Simulation summary

the dissociation of aqueous [Si(H₃SiO₄)₂(OH)₂] into H⁺ and [Si(H₂SiO₄)(H₃SiO₄)(OH)₂]⁻ (ligand, in any protonation state: silicate) was studied in ωB97M-V/SMD//B3LYP-D4 with 12 explicit outer waters plus a DLPNO-CCSD(T) correction found without them (remark: the same calculation in ωB97M-V/SMD missed its lab check; the method's mean absolute error on like measurements is 1.9 log units), where its pKa at 25 °C equals 5.2.

Within ωB97M-V/SMD//B3LYP-D4 with 12 explicit outer waters plus a DLPNO-CCSD(T) correction found without them, the dissociation of aqueous [Zr(HPO₄)(OH)₂(H₂O)₃] into H⁺ and [Zr(HPO₄)(OH)₃(H₂O)₂]⁻ (ligand, in any protonation state: phosphate) (remark: the same calculation in ωB97M-V/SMD missed its lab check; the method's mean absolute error on like measurements is 1.9 log units) is found to have a pKa at 25 °C of 6.4.

Within PBE0-D3(BJ)/SMD//B3LYP-D4 with no outer waters and a literature proton hydration energy, the dissociation of [SiO(OH)₃]⁻ into [SiO₂(OH)₂]²⁻ and H⁺ in water (remark: the same calculation in ωB97M-V/SMD missed its lab check; the method's mean absolute error on like measurements is 4.1 log units) is found to have a pKa at 25 °C of 25.1.

Within r2SCAN-D4/SMD//B3LYP-D4 with no outer waters and a literature proton hydration energy, the aqueous equilibrium C10H16N2O8 ⇌ C10H15N2O8⁻ + H⁺ (ligand, in any protonation state: ethylenediaminetetraacetate) (remark: the same calculation in ωB97M-V/SMD missed its lab check; the method's mean absolute error on like measurements is 3.4 log units) is found to have a pKa at 25 °C of 3.0.

the aqueous equilibrium [Ru(C2H3N3)(H2O)5]³⁺ ⇌ [Ru(C2H3N3)(OH)(H2O)4]²⁺ + H⁺ (ligand, in any protonation state: 1,2,4-triazole) was studied in ωB97M-V/SMD//B3LYP-D4 with 12 explicit outer waters (remark: this method missed its lab check; the method's mean absolute error on like measurements is 1.6 log units), where its pKa at 25 °C equals -1.2 and its standard Gibbs energy of reaction at 25 °C equals -6.9 kJ/mol.

Within PBE0-D3(BJ)/SMD//B3LYP-D4 with no outer waters and a literature proton hydration energy, the ionization equilibrium [VO(OH)(H₂O)₄]⁺ ⇌ H⁺ + [VO(OH)₂(H₂O)₂] + H₂O in aqueous media (remark: the same calculation in ωB97M-V/SMD missed its lab check; the method's mean absolute error on like measurements is 4.1 log units) is found to have a pKa at 25 °C of 2.0.

the dissociation of aqueous [Fe(C₆H₅O₇)(H₂O)₃] into H⁺ and [Fe(C₆H₅O₇)(OH)(H₂O)₂]⁻ (ligand, in any protonation state: citrate) was studied in ωB97M-V/SMD//B3LYP-D4 with 12 explicit outer waters (remark: this method missed its lab check; the method's mean absolute error on like measurements is 1.6 log units), where its pKa at 25 °C equals 3.1 and its standard Gibbs energy of reaction at 25 °C equals 17.9 kJ/mol.

Within ωB97M-V/SMD//B3LYP-D4 with 12 explicit outer waters plus a DLPNO-CCSD(T) correction found without them, H⁺ release by C₃H₈NO₂⁺ in water to form its conjugate base C₃H₇NO₂ (ligand, in any protonation state: L-alaninate) (remark: the method's mean absolute error on like measurements is 1.0 log units) is found to have a pKa at 25 °C of 2.1.

Within ωB97M-V/C-PCM//B3LYP-D4 with no outer waters and a literature proton hydration energy, [Cu(C₆H₅N₃)(H₂O)₅]²⁺ = [Cu(C₆H₄N₃)(H₂O)₄]⁺ + H₂O + H⁺ (aqueous) (ligand, in any protonation state: benzotriazole) (remark: the same calculation in ωB97M-V/SMD missed its lab check; a structure keeps a stray imaginary mode) is found to have a pKa at 25 °C of 0.9.

the dissociation of [MoF₆(OH)]⁻ into [MoOF₆]²⁻ and H⁺ in water was studied in DLPNO-CCSD(T)/CBS//B3LYP-D4 plus ωB97M-V/SMD solvation with no outer waters and a literature proton hydration energy (remark: the same calculation in ωB97M-V/SMD missed its lab check; the method's mean absolute error on like measurements is 4.4 log units), where its pKa at 25 °C equals -18.1.

the dissociation of aqueous [Si(C₄H₅O₆)(OH)₃] into H⁺ and [Si(C₄H₄O₆)(OH)₃]⁻ (ligand, in any protonation state: L-tartrate) was studied in ωB97M-V/C-PCM//B3LYP-D4 with no outer waters and a literature proton hydration energy (remark: the same calculation in ωB97M-V/SMD missed its lab check), where its pKa at 25 °C equals 0.4.

the acid dissociation equilibrium H₂S ⇌ H⁺ + HS⁻ in aqueous solution (ligand, in any protonation state: sulfide) was studied in r2SCAN-D4/SMD//B3LYP-D4 with no outer waters and a literature proton hydration energy (remark: the same calculation in ωB97M-V/SMD missed its lab check; the method's mean absolute error on like measurements is 3.4 log units), where its pKa at 25 °C equals 14.6.

Within PBE0-D3(BJ)/SMD//B3LYP-D4 with no outer waters and a literature proton hydration energy, the aqueous equilibrium [Ce(C2O4)(H2O)6]⁺ ⇌ [Ce(C2O4)(OH)(H2O)4] + H2O + H⁺ (ligand, in any protonation state: oxalate) (remark: the same calculation in ωB97M-V/SMD missed its lab check; the method's mean absolute error on like measurements is 4.1 log units; a structure keeps a stray imaginary mode) is found to have a pKa at 25 °C of 10.1.

Within PBE0-D3(BJ)/SMD//B3LYP-D4 with 12 explicit outer waters, the aqueous equilibrium C6H5O2⁻ ⇌ C6H4O2²⁻ + H⁺ (ligand, in any protonation state: catecholate) (remark: the method's mean absolute error on like measurements is 1.6 log units) is found to have a pKa at 25 °C of 11.1.

Within ωB97M-V/SMD//B3LYP-D4 with 12 explicit outer waters, the dissociation of aqueous [AuCl₃(H₂O)] into H⁺ and [AuCl₃(OH)]⁻ (remark: this method missed its lab check; the method's mean absolute error on like measurements is 1.6 log units) is found to have a pKa at 25 °C of 0.3 and a standard Gibbs energy of reaction at 25 °C of 1.6 kJ/mol.

Within PBE0-D3(BJ)/SMD//B3LYP-D4 with 12 explicit outer waters, [Ga(C₆H₅O₂)(H₂O)₄]2+ = [Ga(C₆H₄O₂)(H₂O)₄]+ + H+ (aqueous) (ligand, in any protonation state: catecholate) (remark: the same calculation in ωB97M-V/SMD missed its lab check; the method's mean absolute error on like measurements is 2.2 log units) is found to have a pKa at 25 °C of -2.3.